| crystal | symmetry | observed | theory | remark | energy of formation [eV/atom] |
|---|---|---|---|---|---|
| Ti$_3$Pt$_3$Sn$_2$Si | P3m1, #156 | - | DFT (PBEsol) | - | -0.9 |
| Ca2RuIrGaSi | Pmm2 | - | LAK | doubtful: it includes the strain energy of another functional's geometry | -0.7 |
| Hf2CN | Pmma | - | HSE06 hybrid DFT | doubtful: it includes the strain energy of another functional's geometry | -1.3 |
| MgCuGaSe$_3$ | Cm, #8 | - | r2SCAN meta-GGA | - | -0.8 |
| Cd$_5$MgS$_4$Se$_2$ | Pmm2, #25 | - | DFT-LDA | - | -0.8 |
| TiAgCl$_6$ | P$\bar{1}$, #2 | - | mBEEF | doubtful: it includes the strain energy of another functional's geometry | -1.2 |
| Ag2Ga2S3Se | C2 | - | DFT-LDA | - | -0.5 |
| TlBiF$_4$ | P4/mmm, #123 | - | DFT-LDA | - | -2.4 |
| PbCdSTe | Cm, #8 | - | DFT (PBEsol) | - | -0.4 |
| YZn$_2$Al$_2$ | I4/mmm, #139 | - | r²SCAN-L | - | -0.4 |
| TiAgF$_6$ | P$\bar{1}$, #2 | - | vdW-DF | - | -2.8 |
| ruthenium monoboride | I4$_1$md, #109 | - | RPA@r²SCAN | - | -0.2 |
| strontium bromide | Pnma, #62 | SrBr2 (P4/n): formation enthalpy -171 kcal/mol (298 K) | TM | - | -2.4 |
| MgCuF4 | P21/c | - | WC | doubtful: it includes the strain energy of another functional's geometry | -2.5 |
| Pd$_5$Sn | C2/m, #12 | - | r2SCAN meta-GGA | - | -0.4 |
| TiPdCuIn | F$\bar{4}$3m, #216 | - | DFT (PBEsol) | - | -0.4 |
| Cu$_2$ZnPbS$_4$ | I$\bar{4}$2m, #121 | - | DFT (PBEsol) | - | -0.4 |
| BaPb$_3$Te$_4$ | Cmmm, #65 | - | DFT (PBEsol) | - | -0.7 |
| MgTaCu$_4$ | F$\bar{4}$3m, #216 | - | SevenNet-l3i5 (machine-learned potential) | - | 0.0 |
| Ca$_4$NiPt$_3$Ga$_2$ | Cm, #8 | - | r2SCAN meta-GGA | - | -0.9 |
| ScAl$_4$Sb$_2$P$_3$ | P1, #1 | - | DFT (PBEsol) | - | -0.4 |
| Ge2Si3 | R-3m | - | DFT (PBEsol) | - | 0.0 |
| TaSi$_3$CGe$_3$ | Pmm2, #25 | - | DFT (PBEsol) | - | 0.3 |
| MoW$_2$Co | Ama2, #40 | - | r2SCAN meta-GGA | - | 0.2 |